crystal & case & method & remark & result \\
\hline
clean copper (111) surface & reaction MoO2Cl2 → MoO2Cl* + Cl* at a full inhibitor layer of ethanol (bound by EtOH → C2H5O* + ½ H2; 4.7 per nm²), at a gas pressure of 10 Pa, in a 1.48 nm² simulation cell & transition-state theory on rev-vdW-DF2//r2SCAN+rVV10 & not checked against measurements; with estimated vibrations & log10 of the first-order rate constant for reaction of the adsorbed species, in s⁻¹, at 400 °C 13.1 \\
amorphous SiO$_2$ with 4.1 OH/nm² & reaction O-[C3H9Si]* + AlEt3 → O-AlEt2* + [C3H9Si]Et (AlEt3 = triethylaluminium) at a full inhibitor layer of (dimethylamino)trimethylsilane (bound by SiMe3(NMe2) + H* → SiC3H9* + C2H7N; 2.8 per nm²), at a gas pressure of 10 Pa, in a 1.45 nm² simulation cell & transition-state theory on HSE06-D3(BJ)//r2SCAN+rVV10 & not checked against measurements; one patch of a glass that a learned potential made; the slab has a lower form; with estimated vibrations & log10 of the first-order rate constant for reaction of the adsorbed species, in s⁻¹, at 250 °C -9.7 \\